formula, space group, case, functional, remark, result
Ti5Si3, P63/mcm, "Li on Ti's site, the lowest of the inequivalent sites, rich limits set by the pure elements or spontaneous vacancies, ignoring other compounds", optB86b-vdW on r2SCAN geometries, not checked against measurements, "solution energy of Li under Ti-rich conditions, relative to bulk Li 1.46 eV; solution energy of Li under Si-rich conditions, relative to bulk Li 0.22 eV"
TaC, Fm-3m, Mo on Ta's site, PBEsol on r2SCAN geometries, not checked against measurements, "E_sol(Mo), μ_Mo = E_bulk(Mo), μ_Ta = E_bulk(Ta) 1.52 eV"
Ta₄N₅, I4/m, "point defect Si_Ta, chemical-potential range limited by precipitation of the pure elements or by vacancies forming spontaneously, without other compounds as competing phases", optB86b-vdW on r2SCAN geometries, not checked against measurements, "solution energy of Si under Ta-rich conditions, relative to bulk Si 2.72 eV; solution energy of Si under N-rich conditions, relative to bulk Si 0.16 eV"
TiSi₂, Fddd, point defect Mg_Ti, PBEsol on r2SCAN geometries, not checked against measurements, "E_sol(Mg), μ_Mg = E_bulk(Mg), μ_Ti = E_bulk(Ti) 3.07 eV"
TiTaN₂, I4₁/amd, "point defect Co_N, alloy with an ordered atomic arrangement", optB86b-vdW on r2SCAN geometries, not checked against measurements, solution energy of Co relative to bulk Co and N₂ 4.66 eV
Zr, P63/mmc, Mo on Zr's site, PBEsol on r2SCAN geometries, not checked against measurements, "dissolution energy of Mo, referenced to bulk Mo 1.13 eV"
Co, P6₃/mmc, "point defect Bᵢ, ferromagnetic state, energetically preferred site, 6-fold Co-coordinated B, B₂H₆ as B source and H₂ as by-product", PBEsol on rescaled RPBE geometries, the same calculation in RPBE missed its lab check on heats of solution, solution energy without ZPE correction 0.69 eV; heat of solution with the ZPE correction calculated in RPBE 0.38 eV
Ni₂Al₃, P3̄m1, "H bound to the Ni vacancy, H coordinated by 2 Al, vacancy formation energy included, H referenced to H₂ gas and removed Ni to elemental Ni", PBEsol on rescaled r2SCAN geometries, not checked against measurements, solution energy without ZPE correction 2.05 eV; solution energy E_sol with r²SCAN ZPE 2.07 eV
TaSi₂, P6₂22, "point defect Na_Ta, chemical-potential range limited by precipitation of the pure elements or by vacancies forming spontaneously, without other compounds as competing phases", DFT (r2SCAN), not checked against measurements, "solution energy of Na under Ta-rich conditions, relative to bulk Na 3.94 eV; solution energy of Na under Si-rich conditions, relative to bulk Na 2.56 eV"
an extra Co atom in amorphous Al2O3, -, "charge +2, Fermi level at mid-gap, mean over cells' lowest sites", DFT (r2SCAN), not checked against measurements; a learned potential made the glass, dissolution energy relative to bulk Co 1.25 eV; solution energy relative to a free cobalt atom -3.37 eV
"interstitial In solute atom in hydrogen-containing amorphous silicon nitride (SiN:H, 20% H)", -, "net charge +2, Fermi energy at midgap, cell average over ground-state sites", r2SCAN+rVV10 on r2SCAN geometries, not checked against measurements; the glass is a bond-switching model; the guest binds to a flaw of the glass in some cells, dissolution energy relative to bulk In 3.02 eV; solution energy relative to a free indium atom 0.38 eV
interstitial Ru in amorphous SiBCN containing 8% H, -, "q = 0, average of the lowest-energy sites of the cells", DFT (r2SCAN), not checked against measurements; the glass is a bond-switching model; the guest binds to a flaw of the glass in some cells; the glass settled further in some cells, dissolution energy relative to bulk Ru 0.84 eV; solution energy relative to a free ruthenium atom -5.43 eV
TiB₂, P6/mmm, "point defect Ni_Ti, chemical-potential range limited by precipitation of the pure elements or by vacancies forming spontaneously, without other compounds as competing phases", optB86b-vdW on r2SCAN geometries, not checked against measurements; may not be converged with the cell's size, "solution energy of Ni under Ti-rich conditions, relative to bulk Ni 4.58 eV; solution energy of Ni under B-rich conditions, relative to bulk Ni 1.29 eV"
Mo, Im3̄m, "point defect Sᵢ, preferred site, S with 6 Mo nearest neighbors, H₂S as S source and H₂ as by-product", DFT (r2SCAN), not checked against measurements, solution energy without ZPE correction 4.17 eV; heat of solution with zero-point correction 4.11 eV
additional Zn atom dissolved in a-SiC:H (42% H), -, "q = 0, average of the lowest-energy sites of the cells", DD-PBE0 on r2SCAN geometries, not checked against measurements; the glass is a bond-switching model, solution energy relative to a free zinc atom 0.19 eV
ZrN, Fm3̄m, "point defect Cᵢ, most stable site, C takes a site of N and pushes that atom out, C next to 1 N, host N displaced off the lattice sites, C taken from CH4 with release of H2", r2SCAN+rVV10 on rescaled r2SCAN geometries, not checked against measurements, solution energy without ZPE correction 5.27 eV; solution energy E_sol with r²SCAN ZPE 4.71 eV
TiAl3, I4/mmm, "Ni on Al's site, the lowest of the inequivalent sites, rich limits set by the pure elements or spontaneous vacancies, ignoring other compounds", RPBE on r2SCAN geometries, not checked against measurements, "solution energy of Ni under Ti-rich conditions, relative to bulk Ni -0.13 eV; solution energy of Ni under Al-rich conditions, relative to bulk Ni 0.39 eV"
CoSi₂, Fm3̄m, "point defect Mo_Si, chemical-potential range limited by precipitation of the pure elements or by vacancies forming spontaneously, without other compounds as competing phases", optB86b-vdW on r2SCAN geometries, not checked against measurements, "solution energy of Mo under Co-rich conditions, relative to bulk Mo 0.01 eV; solution energy of Mo under Si-rich conditions, relative to bulk Mo 0.68 eV"
glassy Nb₂O₅, -, "one He atom, most stable site in a single supercell, center 2.77 Å from the nearest unperturbed host atom, shortest guest–host distance d(He–O) = 2.80 Å", r2SCAN on r2SCAN+rVV10 geometries, not checked against measurements; a learned potential made the glass, "solution energy (relative to the free gas, negative if bound) 0.02 eV"
bond-switching model of amorphous SiO₂ at normal density, -, "one CO molecule, most stable site in a single supercell, center 3.26 Å from the nearest unperturbed host atom, shortest guest–host distance d(C–O) = 3.13 Å", rev-vdW-DF2 on r2SCAN+rVV10 geometries, not checked against measurements; the glass is a bond-switching model, "solution energy (relative to the free gas, negative if bound) -0.31 eV"
RuTi, Pm3̄m, "point defect Co_Ru, chemical-potential range limited by precipitation of the pure elements or by vacancies forming spontaneously, without other compounds as competing phases", optB86b-vdW on r2SCAN geometries, not checked against measurements, "solution energy of Co under Ru-rich conditions, relative to bulk Co 0.88 eV; solution energy of Co under Ti-rich conditions, relative to bulk Co -0.65 eV"
Nb₂N, P3̄1m, point defect Ru_Nb, optB86b-vdW on r2SCAN geometries, not checked against measurements, "E_sol(Ru), μ_Ru = E_bulk(Ru), μ_Nb = E_bulk(Nb) 2.10 eV"
Ta₂N, P3̄1m, "point defect Mn_Ta, chemical-potential range limited by precipitation of the pure elements or by vacancies forming spontaneously, without other compounds as competing phases", optB86b-vdW on r2SCAN geometries, not checked against measurements, "solution energy of Mn under Ta-rich conditions, relative to bulk Mn 1.61 eV; solution energy of Mn under N-rich conditions, relative to bulk Mn 0.06 eV"
organosilicate glass (SiCOH) with CH3/Si = 2/3 (Si₂₇C₁₈O₄₅H₅₄ model), -, "one HF molecule, most stable site in a single supercell, center 2.37 Å from the nearest unperturbed host atom, shortest guest–host distance d(H–O) = 1.61 Å", r2SCAN+rVV10, not checked against measurements; the glass is a bond-switching model, "solution energy (relative to the free gas, negative if bound) -0.56 eV; E_sol(with ZPE) − E_sol(without ZPE) 0.07 eV"